Computed values

Calculations on Si₀.₉₄Mg₀.₀₆O₀.₃₈N₁.₀₄ glass with r2SCAN+rVV10 (remark: a learned potential made the glass; this method failed its lab check; its conductivities tend to be low) yield a Allen-Feldman thermal conductivity at 300 K of 1.24 W/(m K) and a thermal diffusivity at 300 K of 0.615 mm²/s.